DFT results

## hydroxylated monoclinic HfO2(-111), with 2.3 terminal OH and 2.3 bridging OH per nm², surface Hf atom (bonded to 6 O, and to O of the adsorbate; 1.8 Å below the adsorbate-free surface's top heavy atom) beside intact adsorbed BuPO3H2, coverage 0.76 per nm²
r2SCAN ΔSCF on r2SCAN+rVV10 geometries results
remark: its lab check passed, but had no case like this; at best metastable, as a reacted form is lower; less sure for a transition metal in a compound
Hf 4f7/2 relative binding energy (substrate line set to zero): 0.12 eV
initial-state contribution to the Hf 4f7/2 core-level shift relative to the substrate peak: 0.04 eV
final-state relaxation term in BE(Hf 4f7/2) − BE(substrate Hf 4f7/2): 0.08 eV

## hafnium zirconate (Pc), point defect Si$_{Hf}$, polar orthorhombic phase, Hf and Zr in alternate (001) planes, charge +1, spin 1/2, about C1 symmetry, nucleus: Zr with 7 O at 2.03 to 2.27 Å, 3.73 Å from the atom with the most spin
DFT-HSE06 results
remark: the isotropic part is numerically unsure by about 3 MHz; the isotropic part lacks core polarization
⁹¹Zr principal hyperfine coupling constant of smallest magnitude: 1.53 MHz
intermediate-magnitude principal value of the ⁹¹Zr hyperfine tensor: 2.55 MHz
largest-magnitude principal value of the ⁹¹Zr hyperfine tensor: 2.73 MHz

## germanium impurity at the (10-11)[1-210] symmetric tilt boundary in hexagonal close-packed ruthenium, solute coverage of one atom per 0.66 nm²
DFT-PBEsol results
remark: the same calculation in r2SCAN missed its lab check
energy change on moving the solute from a substitutional site in bulk Ru to the most stable segregation site: -0.71 eV

## amorphous Ga-Zn oxide (Ga:Zn = 2:1), O atom (neighbours Ga at 1.90 Å (which has 4 O), Ga at 1.90 Å (4 O), Ga at 1.95 Å (3 O); 2.99 Å from the defect) at an O vacancy (charge +1; the missing O was bonded to 2 Ga and 1 Zn; nearest metals Ga at 1.5 Å, Zn at 2.3 Å, Ga at 2.4 Å, Ga at 3.0 Å and Ga at 3.1 Å)
DFT-r2SCAN results
remark: a learned potential made the glass; this form is never the stable one in HSE06
s-orbital spin population in the atom's PAW sphere: 0.008 electrons
p-orbital spin population in the atom's PAW sphere: 0.050 electrons